With r²SCAN+rVV10, we obtain for K3AuBi2 (space group C2/c) an enthalpy of formation of -0.44 eV per atom. With r²SCAN+rVV10, we obtain for C5H4O2N2 (space group P21/m) a hydrostatic pressure coefficient of the energy gap of -63.2 meV/GPa, a theoretical band gap volume deformation potential of 1.01 eV, a theoretical hydrostatic deformation potential of the lowest direct gap (dE/d ln V) of 1.09 eV and a bulk modulus of 15.9 GPa. Calculations on In2(C2O4)(SeO3)2·4H2O (space group P-1) with r²SCAN+rVV10 yield an occupation n_5s per In atom of 0.6, an occupied In 5s band centre relative to the VBM of -5.75 eV, an occupation n_5p per In atom of 0.8, an occupied In 5p band centre relative to the VBM of -4.38 eV, an occupation n_1s per H atom of 0.4 and an occupied H 1s band centre relative to the VBM of -7.07 eV. Calculations on Na2LiInSb2 (space group Ibam) with r²SCAN+rVV10 yield a nearest-neighbour In–Sb distance of 2.89 angstrom, a nearest-neighbour Li–Sb distance of 2.89 angstrom and a nearest-neighbour Na–Sb distance of 3.17 angstrom. Calculations on TaVMo2 (space group Pmma) with r2SCAN meta-GGA yield a N_5d(E_F) of Ta in states/(eV·Ta atom) of 0.37, a N_3d(E_F) of V in states/(eV·V atom) of 0.67 and a N_4d(E_F) of Mo in states/(eV·Mo atom) of 0.57. With r2SCAN meta-GGA, we obtain for Ti2IrZn2 (space group Cmmm) a N_3d(E_F) of Ti in states/(eV·Ti atom) of 0.91, a N_5d(E_F) of Ir in states/(eV·Ir atom) of 0.33 and a N_3d(E_F) of Zn in states/(eV·Zn atom) of 0.013. With r²SCAN shifted to the HSE06 gap, we obtain for BaInF5 (space group C2/c) a photon energy at which the direct absorption coefficient reaches 1 μm⁻¹ of 7.67 eV, a theoretical absorption threshold measured from the band-gap energy of 0.41 eV, a photon energy at which the direct absorption coefficient reaches 10 μm⁻¹ of 8.18 eV, a direct absorption coefficient at 589 nm of 0.00 per μm and an ideal PCE at 0.5 μm absorber thickness (direct transitions only) of 0.0 %. With r²SCAN+rVV10 shifted to the HSE06 gap, we obtain for BiIrBr6 (space group C2) a photon energy at which the direct absorption coefficient reaches 1 μm⁻¹ of 2.83 eV, a theoretical absorption threshold measured from the band-gap energy of 0.27 eV, a photon energy at which the direct absorption coefficient reaches 10 μm⁻¹ of 3.94 eV, a direct absorption coefficient at 589 nm of 0.00 per μm and an ideal PCE at 0.5 μm absorber thickness (direct transitions only) of 6.0 %. Calculations on CsHBr2 (space group I4/mcm) with r²SCAN+rVV10 yield a formation energy relative to the convex hull of 5 meV atom⁻¹, an E_coh of 2.71 eV per atom and a theoretical density of 3.66 g/cm^3. Calculations on KHg2UCl6 (space group Fm-3m) with r²SCAN+U yield an absolute value of the spin moment μ_S at the U site (SOC included) of 1.02 μB and a total spin magnetization with SOC of 0.93 μB per formula unit. Calculations on Co2Ir (space group Cmcm) with r2SCAN meta-GGA yield a reflectance at 450 nm of 68 %, a reflectance at 550 nm of 68 %, a reflectance at 633 nm of 67 % and a reflectance at 650 nm of 67 %. With r²SCAN shifted to the HSE06 gap, we obtain for Ag2PdO2 (space group Immm) a refractive index n_a at 589 nm of 3.35, a refractive index n_b at 589 nm of 3.06 and a refractive index at 589 nm for light polarized along c of 3.35. Calculations on Ti6Sn2O (space group I4/mmm) with r2SCAN meta-GGA yield a mean atomic volume of 16.2 Å³ per atom. With r2SCAN meta-GGA, we obtain for Zr5Te4 (space group I4/m) a hyperbolic bandwidth of 0.00 eV and a ⟨ε_2^inter⟩ (800–2500 nm) of 30. Calculations on C14H12ClN5 (space group P-1) with r²SCAN+rVV10 yield an elastic tensor component C11 of 23.7 GPa, an elastic tensor component C12 of 9.2 GPa, an elastic tensor component C13 of 7.7 GPa, an elastic tensor component C22 of 28.0 GPa, an elastic tensor component C23 of 9.5 GPa and an elastic tensor component C33 of 24.6 GPa. With r2SCAN meta-GGA, we obtain for YMg2Si2 (space group I4/mmm) a V_zz at the Si nucleus of 2.24 ×10²¹ V/m² and a Si-site field-gradient asymmetry parameter of 0.00.